DFT-r2SCAN run on Al14P16Zn [#121] finished: calculated smallest direct band-gap energy E_g,dir = 1.00 eV
r²SCAN+U run on Cr2Si5O12 [P-1] finished: enthalpy of formation = -2.78 eV atom⁻¹
r²SCAN+rVV10 run on BiCl2I [#63] finished: average volume per atom = 29.2 Å3/atom
DFT-r2SCAN run on O13Sn4Ta2Zr2 [#1] finished: magnetic moment = 0.00 μB/atom